Calculated properties

crystal; space group; theory; result
Fr3(HSeO4)(SeO4); Cm, monoclinic; r²SCAN; "average volume of francium atoms by Bader partitioning 39.9 Å3; average volume of hydrogen atoms by Bader partitioning 1.3 Å3; average volume of selenium atoms by Bader partitioning 8.7 Å3; average volume of oxygen atoms by Bader partitioning 18.4 Å3"
PbInCl3; R-3; r²SCAN+rVV10; "E_above_hull 62 meV/atom; E_coh 3.16 eV per atom; ρ_calc 4.74 g/cm^3; ΔEf with SOC -1.157 eV per atom"
C4H4AgF4N2NbO; Cmce, orthorhombic; r²SCAN+rVV10; "occupation n_4d per Ag atom 9.8; occupied Ag 4d band center relative to the valence band maximum -2.02 eV; occupation n_4d per Nb atom 2.3; occupied Nb 4d band center relative to the valence band maximum -5.91 eV; occupation n_2p per C atom 2.4; occupied C 2p band center relative to the valence band maximum -5.88 eV"
Cs3AgPo; P6_3/m, hexagonal; r²SCAN+rVV10; D(EF) with spin-orbit interaction 0.27 per eV per atom